| Compound | Symmetry | Functional | Electronic density of states near the Fermi level (within about 0.4 eV) [states/eV per atom] |
|---|---|---|---|
| Zr₂Ag | Cmmm | DFT (LDA) | 1.378 |